(101) ordered Mg$_{0.2}$Zn$_{0.8}$Zr surface (space group P4/mmm, tetragonal), film 6.5 angstroms in thickness | r²SCAN+SOC | near-Fermi-level density of states (DOS, window half-width ≈ 0.2 eV) 0.896 states/eV per atom
(110) DyCd surface (space group Pm$\bar{3}$m, cubic), film 10.5 angstroms in thickness | PBEsol (remark: doubtful) | near-Fermi-level density of states (DOS, window half-width ≈ 0.2 eV) 4.181 states/eV per atom
(001) Rh$_{4}$Ni surface (space group Immm, orthorhombic), film 13.2 angstroms in thickness | r2SCAN | near-Fermi-level density of states (DOS, window half-width ≈ 0.2 eV) 1.711 states/eV per atom
ordered TiW$_{0.5}$Mo$_{0.5}$C$_{2}$ (space group R3m, rhombohedral) | LDA | near-Fermi-level density of states (DOS, window half-width ≈ 0.2 eV) 0.359 states/eV per atom
Au5In2 (space group C2/c), (110) surface, 9.6 Å film | mBEEF | near-Fermi-level density of states (DOS, window half-width ≈ 0.2 eV) 0.311 states/eV per atom
MgLaCu2Al (space group I-4m2), (100) surface, 6.2 Å film | r2SCAN (remark: doubtful) | near-Fermi-level density of states (DOS, window half-width ≈ 0.2 eV) 0.864 states/eV per atom
LaSc2Ga4 (space group Immm) | r2SCAN | near-Fermi-level density of states (DOS, window half-width ≈ 0.2 eV) 0.524 states/eV per atom
Y$_{2}$SbTe (space group R$\bar{3}$m, rhombohedral) | OFR2 | near-Fermi-level density of states (DOS, window half-width ≈ 0.2 eV) 0.423 states/eV per atom | average electron speed at the Fermi level 6.281 10⁵ m/s
(010) Ca$_{2}$PtP surface (space group Amm2, orthorhombic), film 8.6 angstroms in thickness | HSE06 | near-Fermi-level density of states (DOS, window half-width ≈ 0.2 eV) 0.411 states/eV per atom
(010) AgCu$_{5}$ surface (space group Cmmm, orthorhombic), film 10.9 angstroms in thickness | r²SCAN+SOC (remark: doubtful) | near-Fermi-level density of states (DOS, window half-width ≈ 0.2 eV) 0.265 states/eV per atom
(001) WMo$_{2}$Si$_{6}$ surface (space group Fmmm, orthorhombic), film 6.8 angstroms in thickness | r²SCAN+SOC | near-Fermi-level density of states (DOS, window half-width ≈ 0.2 eV) 0.549 states/eV per atom
OsO$_{2}$Cl$_{2}$ (space group I4/mmm, tetragonal), two-dimensional crystal, number of layers: 3 | r²SCAN+D3(BJ) (remark: doubtful) | near-Fermi-level density of states (DOS, window half-width ≈ 0.2 eV) 0.579 states/eV per atom | degree of spin polarisation around E$_{F}$ -44.06 % | maximum spin magnetic moment on a single atom 0.424 μ_B
(100) BaPtGa surface (space group P4/nmm, tetragonal), film 11.6 angstroms in thickness | r²SCAN+SOC | near-Fermi-level density of states (DOS, window half-width ≈ 0.2 eV) 0.639 states/eV per atom
(110) Sc$_{3}$Co$_{2}$Pd surface (space group P4/mmm, tetragonal), film 4.4 angstroms in thickness | LDA | near-Fermi-level density of states (DOS, window half-width ≈ 0.2 eV) 0.941 states/eV per atom | maximum spin magnetic moment on a single atom 0.000 μ_B
Fe$_{3}$CoNi (space group P4mm, tetragonal) | PBEsol | near-Fermi-level density of states (DOS, window half-width ≈ 0.2 eV) 1.185 states/eV per atom | degree of spin polarisation around E$_{F}$ 5.37 % | G$_{Hill}$ 65.87 GPa | Hill-averaged Young's modulus 165.0 GPa | stiffness matrix element C11 294.7 GPa | stiffness matrix element C12 -21.52 GPa
(110) MgHf$_{2}$Zr surface (space group P4mm, tetragonal), film 4.4 angstroms in thickness | SCAN+rVV10 | near-Fermi-level density of states (DOS, window half-width ≈ 0.2 eV) 1.138 states/eV per atom
NbW$_{2}$S$_{4}$Te$_{2}$ (space group Cm, monoclinic), two-dimensional crystal, 1-layer slab | rev-vdW-DF2 | near-Fermi-level density of states (DOS, window half-width ≈ 0.2 eV) 0.381 states/eV per atom
YScRhPt (space group P4mm, tetragonal) | r²SCAN+SOC (remark: doubtful) | near-Fermi-level density of states (DOS, window half-width ≈ 0.2 eV) 0.440 states/eV per atom | average electron speed at the Fermi level 5.969 10⁵ m/s
Sc2RuPd (space group P4/mmm), (110) surface, 4.6 Å film | v2-sregTM | near-Fermi-level density of states (DOS, window half-width ≈ 0.2 eV) 0.532 states/eV per atom
Sr2Ni3, (110) film, about 9 Å thick, with La for the outermost Sr | PBEsol | near-Fermi-level density of states (DOS, window half-width ≈ 0.2 eV) 0.672 states/eV per atom
Ta4MoC4 (space group I4/m), (100) surface, 13.8 Å film | PBEsol | near-Fermi-level density of states (DOS, window half-width ≈ 0.2 eV) 0.378 states/eV per atom
CuFeSb, film with its surfaces parallel to the (100) planes, approximately 8 Å thick | r2SCAN | near-Fermi-level density of states (DOS, window half-width ≈ 0.2 eV) 0.560 states/eV per atom | degree of spin polarisation around E$_{F}$ -13.39 % | maximum spin magnetic moment on a single atom 2.864 μ_B
(110) Bi$_{2}$Pd surface (space group Fm$\bar{3}$m, cubic), film 14.3 angstroms in thickness | MGGAC (remark: doubtful) | near-Fermi-level density of states (DOS, window half-width ≈ 0.2 eV) 0.525 states/eV per atom
(010) VMo$_{2}$ surface (space group Cmcm, orthorhombic), film 19.5 angstroms in thickness | r2SCAN (remark: doubtful: the k-mesh, or the interpolation on it, may be too coarse) | near-Fermi-level density of states (DOS, window half-width ≈ 0.2 eV) 0.626 states/eV per atom
(001) americium phosphide surface (space group Fm$\bar{3}$m, cubic), film 8.4 angstroms in thickness | MS-B86bl | near-Fermi-level density of states (DOS, window half-width ≈ 0.2 eV) 1.525 states/eV per atom | degree of spin polarisation around E$_{F}$ 99.97 % | maximum spin magnetic moment on a single atom 6.220 μ_B
(110) AgZn$_{2}$Ga surface (space group P4/mmm, tetragonal), film 7.2 angstroms in thickness | r2SCAN | near-Fermi-level density of states (DOS, window half-width ≈ 0.2 eV) 0.273 states/eV per atom
(11$\bar{2}$0) Mo$_{2}$GaB surface (space group P6$_{3}$/mmc, hexagonal), film 7.7 angstroms in thickness | vdW-DF3-opt2 | near-Fermi-level density of states (DOS, window half-width ≈ 0.2 eV) 0.690 states/eV per atom
(010) Ta$_{2}$Ti$_{3}$C$_{5}$ surface (space group Immm, orthorhombic), film 6.5 angstroms in thickness | HSE06 | near-Fermi-level density of states (DOS, window half-width ≈ 0.2 eV) 0.226 states/eV per atom
(11$\bar{2}$0) Y$_{3}$Sb$_{2}$Te surface (space group P$\bar{3}$m1, trigonal), film 8.6 angstroms in thickness | r²SCAN+D3(BJ)-ATM | near-Fermi-level density of states (DOS, window half-width ≈ 0.2 eV) 0.502 states/eV per atom
Ni5Ga6 (space group Immm), (001) surface, 5.9 Å film | HSE06 | near-Fermi-level density of states (DOS, window half-width ≈ 0.2 eV) 0.369 states/eV per atom
(010) Ta$_{2}$Pd surface (space group Fmmm, orthorhombic), film 12.8 angstroms in thickness | rev-vdW-DF2 | near-Fermi-level density of states (DOS, window half-width ≈ 0.2 eV) 0.844 states/eV per atom
(0001) Fr$_{3}$As surface (space group P6$_{3}$/mmc, hexagonal), film 11.3 angstroms in thickness | v2-sregTM | near-Fermi-level density of states (DOS, window half-width ≈ 0.2 eV) 0.847 states/eV per atom